First-principles data

A substitutional lead impurity at the hafnium site (PbHf) in m-HfO$_2$ (net spin 0 μB at charge 0 and 1 μB at charge -1) was studied in r2SCAN (remark: one charge is never the lowest (negative U); such energies were too low in their lab check), where its classical (Franck-Condon) emission energy for radiative electron capture at charge 0 equals 0.95 eV and its vertical absorption energy for exciting an electron from the defect at charge -1 to the conduction band equals 3.06 eV.
The nitrogen–vacancy pair (NSi–VSi) in Si (net spin 1 μB at charge 0 and 0 μB at charge -1) was studied in DD-r2SCAN (remark: the spin is unsure; a lower electronic state was found; such values missed their lab check), where its classical (Franck-Condon) emission energy for radiative electron capture at charge 0 equals 0.07 eV, its vertical absorption energy for exciting an electron from the defect at charge -1 to the conduction band equals 0.62 eV, its vertical photoluminescence energy for hole capture at charge -1 equals 0.53 eV and its vertical optical ionization energy, hole to the valence band, initial charge state 0 equals 1.08 eV.
Within DD-r2SCAN, interstitial hydrogen (H$_{i}$) in baddeleyite (ZrO$_2$) (net spin 1 μB at charge 0 and 0 μB at charge -1, in a metastable form at charge 0) (remark: one charge is never the lowest (negative U); the host also self-traps holes; such values missed their lab check) is found to have a vertical photoluminescence energy for hole capture at charge -1 of 1.33 eV and a vertical optical ionization energy, hole to the valence band, initial charge state 0 of 4.99 eV.
Within DD-r2SCAN, a substitutional iridium impurity at the aluminum site (IrAl) in corundum (Al$_2$O$_3$) (net spin 0 μB at charge 0 and 1 μB at charge -1) (remark: such values missed their lab check) is found to have a classical (Franck-Condon) emission energy for radiative electron capture at charge 0 of 0.92 eV, a vertical absorption energy for exciting an electron from the defect at charge -1 to the conduction band of 4.78 eV, a vertical photoluminescence energy for hole capture at charge -1 of 5.37 eV and a vertical optical ionization energy, hole to the valence band, initial charge state 0 of 9.23 eV.
Within DD-r2SCAN, a substitutional osmium impurity at the silicon site (OsSi) in β-Si$_3$N$_4$ (net spin 1 μB at charge +1 and 0 μB at charge 0) (remark: such values missed their lab check) is found to have a classical (Franck-Condon) emission energy for radiative electron capture at charge +1 of 4.22 eV, a vertical absorption energy for exciting an electron from the defect at charge 0 to the conduction band of 5.62 eV, a vertical photoluminescence energy for hole capture at charge 0 of 1.33 eV and a vertical optical ionization energy, hole to the valence band, initial charge state +1 of 2.74 eV.
Within r2SCAN, a substitutional beryllium impurity at the carbon site (BeC) in 4H-SiC (on the quasi-cubic site of C, net spin 2 μB at charge +2 and 3 μB at charge +1, in a metastable form at charge +2) (remark: it has rearranged away from the named sites; one charge is never the lowest (negative U); such energies were too low in their lab check) is found to have a classical (Franck-Condon) emission energy for radiative electron capture at charge +2 of 1.04 eV and a vertical optical ionization energy, hole to the valence band, initial charge state +2 of 1.57 eV.
Within HISS, a substitutional lithium impurity at the gallium site (LiGa) in beta-Ga$_2$O$_3$ (on the Ga site with 4 O neighbours at a mean 1.84 Å, net spin 1 μB at charge -1 and 0 μB at charge -2, in a metastable form at charge -2) (remark: such values missed their lab check) is found to have a classical (Franck-Condon) emission energy for radiative electron capture at charge -1 of 1.40 eV and a vertical absorption energy for exciting an electron from the defect at charge -2 to the conduction band of 4.41 eV.
A substitutional copper impurity at the indium site (CuIn) in cubic In$_2$O$_3$ (on the In site with 6 O neighbours at a mean 2.18 Å, net spin 2 μB at charge 0 and 1 μB at charge -1, in a metastable form at charge -1) was studied in HSE06 (remark: the host also self-traps holes; such energies were too low in their lab check), where its vertical photoluminescence energy for hole capture at charge -1 equals 0.82 eV.